DFT results

At the DFT-PBEsol level, rock-salt ZnO (Fm-3m) (+1.6% biaxial strain in the (001) plane) shows a density of 6.829 g/cm³, a mean distance to the nearest neighbour of 2.099 Å, a shortest distance from O to its first shell of neighbours of 2.099 Å, a longest distance from O to its first shell of neighbours of 2.171 Å and a strain normal to the (001) plane of -1.790 %. As measured, unstrained ZnO (rock salt, Fm-3m) has a density of 6.91 g/cm³. According to revTPSS, orthorhombic ordered Sn0.25Ge0.25Si0.5O2 (Cmm2, no. 35) (-1% [100] uniaxial strain) has a calculated band gap of 2.32 eV.